Calculations on tetragonal cadmium tin phosphide (100) on top of tetragonal copper aluminum ditelluride (001), coincidence cell 2 with r2SCAN+rVV10 yield a work of separation of 1.95 J/m^2, a minimum atom–atom separation across the interface of 2.23 Å and an interface dipole barrier of -0.89 eV. Calculations on AlGaSb2(001) with a lanthanum monosilicide overlayer with r²SCAN yield an interface energy of -0.15 J/m^2. With r2SCAN+rVV10, we obtain for the carbon(110) (diamond type)/thallium(0001) interface (remark: this method failed its lab check) a work of separation of 1.67 J/m^2, a min(W_sep, 2γ_metal) of 0.94 J/m^2 and an equilibrium contact angle of 0 degrees. Calculations on P-6m2 NbN(10-10) on R-3 In6WO12(11-20) with r2SCAN+rVV10 with HSE06 band edges (remark: this method failed a lab check: a barrier's change between two metals on one substrate) yield an n-type Schottky barrier height of 0.69 eV and a p-type Schottky barrier height of 3.03 eV. With r2SCAN with HSE06 band edges, we obtain for YAu on ZnTe(110) (remark: this method failed its lab check) an n-type Schottky barrier height of 0.64 eV and a p-type Schottky barrier height of 1.32 eV. With r2SCAN+rVV10 with HSE06 band edges, we obtain for the cubic cadmium telluride (110)/cubic ScPtSb(110) heterojunction a VBO (CdTe − ScPtSb) of -1.54 eV and a CBO (CdTe − ScPtSb) of -1.03 eV. Calculations on I-4 ZnGa2Te4(100) on P4/nmm ThOSe(001) with r2SCAN+rVV10 with HSE06 band edges yield a VBO (ZnGa2Te4 − ThOSe) of 0.05 eV and a CBO (ZnGa2Te4 − ThOSe) of 0.28 eV. With r2SCAN+rVV10, we obtain for hexagonal LiPd(10-11) on top of rhombohedral lithium tantalate (11-20) (remark: this method failed a lab check: work of separation) a work of separation of 1.34 J/m^2.